Calculated properties

compound, space group, system, theory, remark, surface energy [J m-2]
Ba₂Pb, #194, (112̄3) slab, r2SCAN, perhaps lowered by a distortion, 0.47
Ca₁₂Al₈Sb₁₅As, #6, (001) slab, r2SCAN, -, 0.51
CsSbP₂S₆, #143, (21̄1̄2) slab, r2SCAN+rVV10, -, 0.22
Pt2TiO6, P42/mnm, (111) surface, r2SCAN+U, may be polar, 1.68
HoPt7Ge2, I4/mmm, (118) surface, r2SCAN, -, 1.52
YAlF₆, #148, (101̄1) slab, r2SCAN, -, 0.97
NiCuBe₂, #225, "(100) slab, no spin", r2SCAN, -, 2.34
Te₃Se₃, #8, (201̄) slab, r2SCAN+rVV10, -, 0.15
KCu₃O₂, #164, (0001) slab, r2SCAN+rVV10, may be polar, 0.73
Cs₂Te, #62, (110) slab, r2SCAN+rVV10, -, 0.28
cubic SrHfO₃, -, (110) slab, r2SCAN, -, 1.35
CoNi₂Si₆, #15, "(131̄) slab, no spin", PBEsol, -, 1.42
Dy3GaSn4, P-6, (11-20) surface, r2SCAN, -, 0.80
Pt₅SiSb, #123, (102) slab, r2SCAN, -, 1.10
LaOs2B2, Fddd, (131) surface, r2SCAN, -, 2.03
NaLiMgSiS₄, #7, (010) slab, r2SCAN+rVV10, -, 0.49
NH₄Ga₄F₁₂, #156, (011̄1) slab, r2SCAN, -, 0.06
Sc₂SiBSe, #187, (202̄3) slab, r2SCAN, -, 1.16
Sr₂Bi₂ZnTi₃O₁₂, #5, (101) slab, r2SCAN, -, 0.99
Y₃AlC₃, #62, (100) slab, r2SCAN, -, 1.06
NbSb3O7, P-1, (110) surface, r2SCAN, -, 0.12
Be₁₃SnTe₁₄, #156, (112̄0) slab, r2SCAN+rVV10, -, 0.54
Zn₄SbPI₂, #121, (105) slab, r2SCAN+rVV10, -, 0.46
(NO)(B₂F₇), #1, (011) slab, r2SCAN+rVV10, perhaps lowered by a distortion, 0.20
ScCuSn, #216, (331) slab, r2SCAN, -, 1.65
Zr₃Se₄, #65, (010) slab, r2SCAN, perhaps lowered by a distortion, 0.47
ordered Hf₀.₈₇₅Zr₀.₁₂₅O₂, #2, (3̄11) slab, r2SCAN, -, 1.45
TmS₂, #129, (210) slab, r2SCAN+rVV10, perhaps lowered by a distortion, 0.77
Sr2PbO4-type Mn₂GeO₄, -, (011) slab, r2SCAN+U, -, 1.16
Sc4Ga4Ti8TaNb3Sb4O48, Cm, (110) surface, r2SCAN, -, 1.12
Be2GeS4, I-42m, (101) surface, r2SCAN+rVV10, -, 0.57
ZrSnS, P4/nmm, (201) surface, r2SCAN+rVV10, -, 0.59